DFT results

removal of SiH$_{3}$ from gaseous As(SiH$_{3}$)$_{2}$ to leave As(SiH$_{3}$) | B2GP-PLYP-D3(BJ)//ωB97X-D3(BJ) (remark: not checked against measurements) | bond dissociation energy at 0 K: 2.65 eV
single Pt atom on freestanding 1T-ZrS$_{2}$ monolayer with one S vacancy in the top S layer | HSE06+rVV10 on r²SCAN+rVV10 geometries (remark: the same calculation in r2SCAN+rVV10 missed its lab check) | binding energy (at its deepest site, against the free atom, positive if bound): 6.68 eV | energy relative to the free atom (at the transition state for passing through): -4.18 eV | energy relative to an adatom on the pristine sheet (at its deepest site): -1.87 eV | energy relative to an adatom on the pristine sheet (at the transition state for passing through): 0.62 eV
Li and Ga co-doped wurtzite ZnO (25% and 25% of cation sites, respectively), stress-free, one quasi-random Zn24Li12Ga12O48 cell | HSE (remark: not checked against measurements) | longitudinal sound speed along c at open circuit: 6.19 km/s
clean Mo(110), reaction PhNMe2 → C8H10N* + H* (by C-H scission; PhNMe2 = N,N-dimethylaniline), 1.12 nm² cell | r²SCAN+rVV10 (remark: not checked against measurements) | reaction energy (from the separated reactants to the adsorbed products): -4.28 eV
amorphous HfO2 with 6.7 OH per nm², HfCl4 adsorbed on a full inhibitor layer of benzenethiol (bound by PhSH + OH* → C6H5S* + H2O; 4.2 per nm²), 1.19 nm² cell | transition-state theory on r²SCAN+rVV10 (remark: not checked against measurements; one patch of a glass that a learned potential made; with estimated vibrations) | log10 of the rate constant of molecular desorption in s⁻¹ (150 °C): 12.3
HfZrO4 (Pc), C on O's site, polar orthorhombic phase, Hf and Zr in alternate (001) planes, charge -1, spin 1/2, on the O site with 2 Hf and 2 Zr at a mean 2.19 Å, about C1 symmetry, nucleus: Hf with 6 O at 2.08 to 2.31 Å and 1 C at 2.23 Å, 2.23 Å from the atom with the most spin | PBEsol on HSE06 geometries (remark: this charge is never the stable one; the isotropic part lacks core polarization) | isotropic ¹⁷⁷Hf hyperfine coupling a: 59.4 MHz | axial ¹⁷⁷Hf hyperfine coupling b (A∥ = a + 2b): 10.7 MHz
N(CH$_{3}$)$_{2}$(a) + N$_{2}$H$_{4}$(a) → HN(CH$_{3}$)$_{2}$(a) + NH$_{2}$NH(a) on a W(110) surface | RPBE//rev-vdW-DF2 (remark: not checked against measurements) | reaction energy (each species adsorbed separately): -0.73 eV
a-In-Ga-Zn-O (In:Ga:Zn = 5:1:3) containing an O_i defect, charge -1, with O bonded to Ga at 1.94 Å, In at 2.24 Å, In at 2.53 Å | r²SCAN (remark: a learned potential made the glass) | Bader charge of that O: -0.95 e
gas-phase dissociative electron attachment e⁻ + Ru(EtCp)Me(CO) → Ru(EtCp)Me⁻ + CO | r²SCAN-D4//ωB97X-D3(BJ) (remark: not checked against measurements; a ground state's spin is unsure) | thermochemical threshold energy at 0 K: 1.91 eV
Ru$_{20}$Al$_{80}$ in the amorphous state, melt-quenched | r²SCAN on PBEsol geometries (remark: a learned potential made the glass) | density of states at the Fermi level: 0.30 states/(eV atom)
the gas-phase dissociation BCl2(OSiH3)⁻ → BCl2 + SiH3O⁻ | ωB97M-V//ωB97X-D3(BJ) (remark: not checked against measurements; the ion is at best metastable) | dissociation energy at 0 K: 3.20 eV
gas-phase reaction Ru(acac)2(cod) → Ru(acac)(cod) + acac, acac: acetylacetonato, cod: 1,5-cyclooctadiene | a collision-limit estimate on r²SCAN-D4//PBE0-D3(BJ) (remark: not checked against measurements) | log10 of an upper bound on the high-pressure rate constant in s⁻¹ (200 °C): -9.6 | log10 of an upper bound on the high-pressure rate constant in s⁻¹ (300 °C): -4.1 | log10 of an upper bound on the high-pressure rate constant in s⁻¹ (400 °C): -0.1